Computed values

## MoSeTe [R3m]
SevenNet-0+D3(BJ) (machine-learned potential) results
Voigt–Reuss–Hill shear modulus: 18.52 GPa
Young's modulus E in the Hill approximation: 49.76 GPa
elastic stiffness constant C11: 115.4 GPa
elastic stiffness constant C12: 68.00 GPa
elastic stiffness constant C13: 21.34 GPa
elastic stiffness constant C33: 65.72 GPa